Computed values

r2SCAN+U gives triclinic BaCo(CO$_{3}$)$_{2}$ (space group #2) a magnetic moment of 0.00 μB per atom.
DFT-r2SCAN gives trigonal W$_{3}$MoFe$_{8}$ (space group #156) a magnetic moment of 1.75 μB per atom.
r2SCAN+U gives tetragonal BiFe$_{2}$PaO$_{8}$ (space group #119) a magnetic moment of 0.00 μB per atom.
DFT-r2SCAN gives monoclinic Ce$_{4}$TiO$_{4}$Te$_{4}$ (space group #12) a magnetic moment of 0.31 μB per atom.
DFT-r2SCAN gives Zr3Ti2Zn (space group P4/mmm) a magnetic moment of 0.00 μB per atom.
DFT-r2SCAN gives Ag3Zn4F12 (space group Im-3) a magnetic moment of 0.05 μB per atom.
DFT-r2SCAN predicts that orthorhombic CrMnAlB$_{2}$ (space group #38) has a magnetic moment of 0.00 μB per atom.
DFT-r2SCAN gives orthorhombic V$_{4}$CrRh (space group #65) a magnetic moment of 0.00 μB per atom.